Computed values

HISS run on Ge dangling bond (backed by two O and one Ge) with Sb in place of the Ge near the interface of GeO2 on Ge(001) (model 2), 1.2 Å into the a-GeO2 from interface 1 (remark: one site in one model; shallow levels aren't counted) finished: stable charge across the gap of Ge = 0.00 e
r²SCAN run on interstitial H in the Al2O3/Ge(001) interface region, 5.8 Å into the amorphous Al2O3 from interface 2, the lower (001) face of Ge against Al2O3, bonded to 1 O at charge +1, bonded to 2 Al at charge -1 (remark: one site in one model; shallow levels aren't counted; includes a wider rearrangement of the stack) finished: stable charge across the gap of Ge = 1 e